Calculated properties

Compound, Space group, Functional, Remark, Result
Ba3Nb2ZrO9, "P-3m1, No. 164", DFT-r2SCAN, -, density of states within about 0.4 eV of the Fermi level 0.239 states/eV per atom
ScSiTe3, "R-3, No. 148", r2SCAN+D3(BJ), -, formation energy -0.8 eV/atom
Mg2Sc2Au, "I4/mmm, No. 139", DFT (LDA), without LO-TO splitting, highest zone-center phonon 274 cm-1
AgCu3, "Pmmn, No. 59", SCAN, -, density of states within about 0.2 eV of the Fermi level 0.288 states/eV per atom
ordered MnSe0.5S0.25Te0.25, "I-42m, No. 121", DFT-r2SCAN, not the ground state, largest spin moment on one atom 4.483 μB
Mg4BiSe2Cl, "I4/mmm, No. 139", SCAN+rVV10, -, formation energy -1.1 eV/atom
MgMnF6, "P312, No. 149", DFT-PBEsol, -, lowest optical phonon at the zone centre (negative if imaginary) 145.4 cm⁻¹
ordered Zr0.2Ti0.8N, "I4/mmm, No. 139", SCAN, -, density of states within about 0.2 eV of the Fermi level 0.413 states/eV per atom